First-principles data

r2SCAN run on germanium monotelluride (GeTe) (R3m), polar rhombohedral structure, in tension along [2-1-10], other stresses relaxed finished: frequency of the softest non-translational phonon mode in a small supercell under 2.5% tensile strain (negative values denote imaginary modes) = 1.54 THz
r2SCAN run on Ga2O3 (R-3c), corundum-type structure, in shear on (0001) along [-1100], other stresses relaxed finished: lowest vibrational frequency of a small supercell strained 14% in shear (rigid translations removed, imaginary shown as negative) = 2.40 THz